Ba2HfSe4 (I4/mmm) by r²SCAN (remark: doubtful) => CBM effective mass 0.24 m_e
CsRbCaCl4 (I4mm) by r²SCAN => CBM effective mass 0.45 m_e
PbZn2Te3 (Imm2) by optB88-vdW => CBM effective mass 0.25 m_e
BaBiSbO6 (P312) by r²SCAN => CBM effective mass 0.51 m_e
Ga2AlB2As5 (R3m, #160) by r²SCAN => CBM effective mass 0.22 m_e
Cs2Mg2SbBi (P4mm, #99) by HSE06 => CBM effective mass 0.27 m_e
LaGeN2F (Cmcm, #63) by r²SCAN => CBM effective mass 0.69 m_e
Sr2CdMoO6 (I4/m, #87) by r²SCAN => CBM effective mass 2.65 m_e